As measured, unstrained CoFe2O4 (spinel, Fd-3m) has a saturation moment per atom of 0.529 μB. LAK predicts that CoFe2O4 [Fd-3m] (+1% biaxial strain in the (001) plane) has a net spin moment of 1.86 μ_B/atom. LDA predicts that VSnTe4 [P3m1] has a net spin moment of 0.24 μ_B/atom.